ordered LaRuSi$_{0.75}$Ge$_{0.25}$ (space group I4mm, tetragonal), pressure: 1.5 GPa by PBEsol => lowest Γ-point phonon frequency excluding acoustic modes (imaginary reported as negative) 85.69 cm-1